Simulation summary

SnZrCa₂P₂N₂ (P2/m)
functional: MACE-MPA-0 (machine-learned potential)
remark: doubtful: the cell and its end members may not have kept one structure
ΔH_mix relative to Ca₂ZrSnN₄ (P2/m) and Ca₂ZrSnP₄ (P2/m): 286.6 meV per atom